Calculations on (SeF$_{6}$)$_{11}$(TeF$_{6}$) (space group P-3, trigonal) with optB86b-vdW yield a volume of 14.0 Å³ per atom. Calculations on Co2Si-type Ni$_{2}$Ge with DFT (r2SCAN) yield a volume of 11.6 Å³ per atom. With r²SCAN+U, we obtain for Ca$_{8}$La$_{8}$Mn$_{7}$Fe$_{8}$GeO$_{48}$ (space group P1, triclinic) a volume of 11.3 Å³ per atom. Calculations on Pd$_{2}$AgBi (space group Fm-3m, cubic) with DFT (r2SCAN) yield a volume of 18.3 Å³ per atom. Calculations on Rh$_{4}$Ge$_{3}$Sb (space group Pm, monoclinic) with DFT (r2SCAN) yield a volume of 16.1 Å³ per atom. With HSEsol, we obtain for SrMg$_{7}$Cd$_{24}$Te$_{32}$ (space group Fmm2, orthorhombic) a volume of 34.2 Å³ per atom. Calculations on LaInO (space group P4/nmm, tetragonal) with DFT (r2SCAN) yield a volume of 23.9 Å³ per atom. Calculations on LuNiSi$_{2}$ (space group Cmcm, orthorhombic) with DFT (r2SCAN) yield a volume of 15.4 Å³ per atom. With DFT (r2SCAN), we obtain for PrNiGe (space group I4$_{1}$md, tetragonal) a volume of 20.5 Å³ per atom. Calculations on SbTe$_{2}$ (space group P-3m1, trigonal) with rev-vdW-DF2 yield a volume of 31.9 Å³ per atom. With r²SCAN+rVV10, we obtain for Bi$_{4}$As$_{3}$Se (space group Pm, monoclinic) a volume of 27.7 Å³ per atom. With r²SCAN+rVV10, we obtain for In3PTe2Se (space group Pmn21) a volume of 31.1 Å³ per atom. Calculations on AsSe$_{2}$ (space group C2, monoclinic) with r²SCAN+D4 yield a volume of 27.0 Å³ per atom. With DFT (r2SCAN), we obtain for Cu3Ir4O12 (space group Im-3) a volume of 10.5 Å³ per atom. With r²SCAN+rVV10, we obtain for Nb2Te2S (space group P21/m) a volume of 25.4 Å³ per atom. With r²SCAN+rVV10, we obtain for Rb$_{4}$MgBr$_{6}$ (space group R-3c, rhombohedral) a volume of 34.9 Å³ per atom. Calculations on Zn$_{32}$Ta$_{15}$VO$_{72}$ (space group P3, trigonal) with DFT (r2SCAN) yield a volume of 10.9 Å³ per atom. Calculations on Pr$_{24}$Mg$_{7}$In (space group P4/mmm, tetragonal) with DFT (r2SCAN) yield a volume of 32.4 Å³ per atom. With DFT (r2SCAN), we obtain for GdNbO$_{4}$ (space group I4$_{1}$/a, tetragonal) a volume of 12.8 Å³ per atom. With DFT (r2SCAN), we obtain for W$_{3}$Al$_{2}$C (space group P4$_{1}$32, cubic) a volume of 13.4 Å³ per atom. With DFT (r2SCAN), we obtain for TiSi (space group Cmcm, orthorhombic) a volume of 14.8 Å³ per atom. Calculations on Ca7MgNb8F48 (space group P-1) with DFT (r2SCAN) yield a volume of 17.1 Å³ per atom. With r²SCAN+rVV10, we obtain for La$_{2}$Ni$_{2}$Zn (space group Immm, orthorhombic) a volume of 20.0 Å³ per atom. Calculations on Mo5B6 (space group Cmmm) with DFT (PBEsol) yield a volume of 9.7 Å³ per atom.